Computed values

Sn2Ge3Si (Cm) was studied in DFT (PBEsol), where its atomic volume equals 25.9 Å^3/atom.

LaYLu2O6 (Pmn21) was studied in r2SCAN meta-GGA (remark: doubtful: it includes the strain energy of another functional's geometry), where its formation enthalpy equals -3.83 eV per atom.

Within DFT (PBEsol), an Ag-for-Cu substitution in Cu2SnTe3 (Cm) (1 in every 10 substituted) is found to have a substitution energy E_sub of 0.09 eV.

Cu3SbTe3Se (Cm) was studied in DFT (PBEsol), where its atomic volume equals 25.9 Å^3/atom.

The (11-20) surface of SnGe4S2Se3 (R3m) (5.9 Å film) was studied in HISS (remark: doubtful: the cells may differ in a second way, such as a distortion that only some of them made, so their differences needn't come from the stated change), where its electron affinity (EA) equals 4.05 eV.

TaMoN2 (P-6m2) was studied in HSE06 hybrid DFT, where its calculated band gap Eg equals 0.00 eV.

Within r²SCAN+D3(BJ), Sn4SbAs2(101) (I-42m) (d_slab = 10.5 Å) is found to have a surface energy per unit area of 0.55 J/m2.

Within HISS, the (010) surface of Sr2HfPbO6 (P21/c) (5.9 Å film) is found to have an E_vac − E_VBM of 6.64 eV.